DFT results

Compound & Space group & Method & Remark & Result \\
\hline
SrLa$_{5}$Ga$_{5}$HfO$_{18}$ & P3, No. 143 & r²SCAN & - & in-plane strain for the best match to the GaN(0001) substrate without symmetry breaking 1.1 %; minimal coincident interface area (MCIA) with GaN(0001) at 2% tolerance 26 Å²; in-plane strain for the best simple symmetry-conserving match to (0001)-oriented GaN 1.1 %; strain ε at the optimal simple lattice match with GaN(0001) 1.1 % \\
Sc$_{4}$VMo$_{7}$B$_{8}$C$_{4}$ & Amm2, No. 38 & r²SCAN & - & bulk modulus B$_{0}$ 263 GPa \\
Ti$_{2}$Ta$_{5}$V$_{2}$Ge$_{3}$C$_{6}$ & P$\bar{6}$m2, No. 187 & r²SCAN & - & modulus of rigidity 124 GPa; Young's modulus 313 GPa \\
tetragonal LaOBr(001) on cubic NaBr(100) & - & r2SCAN+rVV10 with HSE06 band edges & - & valence band discontinuity ΔE$_{v}$ (positive if higher in LaOBr) -0.413 eV; conduction band discontinuity ΔE$_{c}$ (positive if higher in LaOBr) -0.726 eV \\
tetragonal SnO(001) on a cubic CdS(100) substrate & - & r2SCAN+rVV10 & - & separation work 0.293 J m-2; minimum interfacial distance 3.09 Å; interface dipole potential step ΔV -0.808 eV \\
amorphous HfO$_{2}$–PtW interface & - & r2SCAN with HSE06 band edges & a learned potential made the glass; doubtful & p-SBH 3.53 eV \\
Ta$_{7}$C$_{6}$Bi$_{2}$ & P$\bar{3}$m1, No. 164 & r²SCAN & - & magnetic moment per atom 0.0 μB/atom \\
hexagonal BeO(11$\bar{2}$0) on chalcopyrite-type CuPN$_{2}$(101) & - & r2SCAN+rVV10 with HSE06 band edges & - & valence band discontinuity ΔE$_{v}$ (positive if higher in BeO) -2.02 eV; conduction band discontinuity ΔE$_{c}$ (positive if higher in BeO) 4.29 eV \\